Simulation summary

According to PBE, Pt2PdSi (space group Pmc21) (keeping the Pt2GeSi lattice) has a mean distance to the nearest neighbour of 2.408 Å and a mean distance from the Pd site to its 8 nearest neighbours of 2.742 Å.
At the PBEsol level, RhCo3Pt (space group R3m) (biaxially strained by +1.6% in the (0001) plane, cell otherwise fixed) shows a mean distance to the nearest neighbour of 2.506 Å, a shortest distance from Co to its first shell of neighbours of 2.436 Å and a longest distance from Co to its first shell of neighbours of 2.654 Å.
At the PBEsol level, CsPbI3 (space group Pm-3m) (keeping the CsPbBr3 lattice) shows a mean distance to the nearest neighbour of 3.177 Å and a mean distance from the I site to its 2 nearest neighbours of 2.934 Å.
According to r2SCAN, monoclinic CsH2PO4 (space group P21/m) (uniaxially strained by -4.5% along [001], zero transverse strain) has a mean distance to the nearest neighbour of 1.455 Å, a shortest distance from P to its first shell of neighbours of 1.501 Å and a longest distance from P to its first shell of neighbours of 1.577 Å.
According to PBE, B5AlN6 (space group R3) (uniaxially strained by +2% along [0001], zero transverse strain) has a mean distance to the nearest neighbour of 1.601 Å, a shortest distance from Al to its first shell of neighbours of 1.819 Å and a longest distance from Al to its first shell of neighbours of 1.827 Å.
According to PBE, a sheet of ZnSe has a mean distance to the nearest neighbour of 2.530 Å, a height between the outermost atoms of 3.106 Å, a lattice constant a of 3.672 Å and a mean distance from the Zn site to its 5 nearest neighbours of 2.633 Å.
At the PBE+D3(BJ) level, Sn2S3Se (space group P3m1) (+2.25% shear deformation between [11-20] and [1-100]) shows a mean distance to the nearest neighbour of 2.597 Å, a shortest distance from Se to its first shell of neighbours of 2.681 Å and a longest distance from Se to its first shell of neighbours of 2.702 Å.
At the PBE level, Tl3SbTe3 (space group R3m) (+3% shear strain between [1-100] and [0001]) shows a mean distance to the nearest neighbour of 3.063 Å, a shortest distance from Sb to its first shell of neighbours of 2.831 Å and a longest distance from Sb to its first shell of neighbours of 2.834 Å.
At the PBEsol level, RbLiTaNbO6 (space group R3) (on the lattice of KLiTaNbO6) shows a mean distance to the nearest neighbour of 2.000 Å and a mean distance from the Rb site to its 12 nearest neighbours of 2.807 Å.
At the LDA level, PdNiSi2 (space group Pmn21) (uniaxially strained by +3% along [001], zero transverse strain) shows a mean distance to the nearest neighbour of 2.341 Å, a shortest distance from Si to its first shell of neighbours of 2.332 Å and a longest distance from Si to its first shell of neighbours of 2.708 Å.
At the PBE level, a two-dimensional crystal of PbO (in-plane strain: -0.5%, biaxial) shows a mean distance to the nearest neighbour of 2.339 Å, a height between the outermost atoms of 2.412 Å, a shortest distance from O to its first shell of neighbours of 2.339 Å and a longest distance from O to its first shell of neighbours of 2.339 Å.
At the PBE level, CrNbO4 (space group Cmcm) (keeping the CrVO4 lattice) shows a mean distance to the nearest neighbour of 1.861 Å and a mean distance from the Nb site to its 4 nearest neighbours of 1.857 Å.
According to r2SCAN, a two-dimensional crystal of V2Te2P has a mean distance to the nearest neighbour of 2.505 Å, a height between the outermost atoms of 6.000 Å, a lattice constant a of 3.529 Å and a mean distance from the V site to its 6 nearest neighbours of 2.545 Å.
According to PBEsol, GeTiO4 (space group P63) (on the lattice of GeSiO4) has a mean distance to the nearest neighbour of 1.725 Å and a mean distance from the Ti site to its 4 nearest neighbours of 1.782 Å.
At the PBEsol level, ZrSn3Se8 (space group R-3m) (keeping the ZrSn3S8 lattice) shows a mean distance to the nearest neighbour of 2.661 Å and a mean distance from the Se site to its 3 nearest neighbours of 2.678 Å.
At the PBEsol level, SnCdTe2 (space group C2/m) (keeping the SnGeTe2 lattice) shows a mean distance to the nearest neighbour of 3.028 Å and a mean distance from the Cd site to its 6 nearest neighbours of 3.004 Å.
At the LDA level, Hf2AlTiC4 (space group Pmmm) (+1% uniaxial strain along [100], other dimensions held) shows a mean distance to the nearest neighbour of 2.199 Å, a shortest distance from Hf to its first shell of neighbours of 2.200 Å and a longest distance from Hf to its first shell of neighbours of 2.255 Å.
According to PBE, Ta2NbSi6 (space group C222) (keeping the Ta2NbGe6 lattice) has a mean distance to the nearest neighbour of 2.671 Å and a mean distance from the Si site to its 10 nearest neighbours of 2.806 Å.
At the PBEsol level, RhCo3 (space group P-6m2) (uniaxially strained by +3.6% along [0001], zero transverse strain) shows a mean distance to the nearest neighbour of 2.498 Å, a shortest distance from Co to its first shell of neighbours of 2.480 Å and a longest distance from Co to its first shell of neighbours of 2.617 Å.
At the PBE+D3(BJ) level, Bi4S3Te3 (space group R3m) (biaxially strained by +4.5% in the (001) plane, cell otherwise fixed) shows a mean distance to the nearest neighbour of 3.008 Å, a shortest distance from Te to its first shell of neighbours of 3.068 Å and a longest distance from Te to its first shell of neighbours of 3.078 Å.
At the r2SCAN level, HfV4C3 (space group P63/mmc) (+2% uniaxial strain along [0001], other dimensions held) shows a mean distance to the nearest neighbour of 2.158 Å, a shortest distance from C to its first shell of neighbours of 2.006 Å and a longest distance from C to its first shell of neighbours of 2.104 Å.
At the r²SCAN+D3(BJ) level, TaWMo2S8 (space group Imm2) (biaxially strained by +3.6% in the (010) plane, cell otherwise fixed) shows a mean distance to the nearest neighbour of 2.439 Å, a shortest distance from Ta to its first shell of neighbours of 2.459 Å and a longest distance from Ta to its first shell of neighbours of 2.482 Å.
According to r2SCAN, MgTiO3 (space group R3c) (on the lattice of MgSiO3) has a mean distance to the nearest neighbour of 1.812 Å and a mean distance from the Ti site to its 6 nearest neighbours of 1.890 Å.
At the r²SCAN+rVV10 level, Ge2Ga2Te5 (space group P-3m1) (+2.4% biaxial strain in the (0001) plane, other dimensions held) shows a mean distance to the nearest neighbour of 2.843 Å, a shortest distance from Te to its first shell of neighbours of 2.745 Å and a longest distance from Te to its first shell of neighbours of 3.110 Å.